Calculated properties

We ran r2SCAN meta-GGA on Sr3Ca3Au4 (space group Amm2) and found that its interband ε2 (0.5 eV) is 58, its interband ε2 (0.75 eV) is 51, its interband ε2 (1 eV) is 41, its interband ε2 (1.25 eV) is 28, its interband ε2 (1.5 eV) is 17 and its interband ε2 (2 eV) is 9.0.
When Y₃Ni₃Ga (space group Cmcm) is calculated with r2SCAN meta-GGA, the interband ε2 (0.5 eV) is 92, the interband ε2 (0.75 eV) is 57, the interband ε2 (1 eV) is 37, the interband ε2 (1.25 eV) is 26, the interband ε2 (1.5 eV) is 21 and the interband ε2 (2 eV) is 17.
When Mg14ZrBi (space group P-6m2) is calculated with r2SCAN meta-GGA, the interband ε2 (0.5 eV) is 97, the interband ε2 (0.75 eV) is 92, the interband ε2 (1 eV) is 59, the interband ε2 (1.25 eV) is 50, the interband ε2 (1.5 eV) is 40 and the interband ε2 (2 eV) is 24.
When Mg₂Ag₃Zn₄ (space group C2/m) is calculated with r2SCAN meta-GGA, the interband ε2 (3 eV) is 7.7 and the interband ε2 (5 eV) is 2.0.
When Sr₄Mn₃Ge₃O₁₅ (space group P6₃/m) is calculated with r²SCAN+U, the interband ε2 (0.5 eV) is 4.8, the interband ε2 (0.75 eV) is 0.04, the interband ε2 (1 eV) is 0.00, the interband ε2 (1.25 eV) is 0.12, the interband ε2 (1.5 eV) is 0.46 and the interband ε2 (2 eV) is 0.71.
When La₂IrGe₃ (space group Fmmm) is calculated with r2SCAN meta-GGA, the interband ε2 (0.5 eV) is 42, the interband ε2 (0.75 eV) is 30, the interband ε2 (1 eV) is 23, the interband ε2 (1.25 eV) is 18, the interband ε2 (1.5 eV) is 22 and the interband ε2 (2 eV) is 17.
When NbNi4Pt (space group F-43m) is calculated with r2SCAN meta-GGA, the interband ε2 (3 eV) is 18 and the interband ε2 (5 eV) is 7.5.
When SrPd₅As₂ (space group Immm) is calculated with r2SCAN meta-GGA, the interband ε2 (0.5 eV) is 86, the interband ε2 (0.75 eV) is 37, the interband ε2 (1 eV) is 22, the interband ε2 (1.25 eV) is 16, the interband ε2 (1.5 eV) is 14 and the interband ε2 (2 eV) is 14.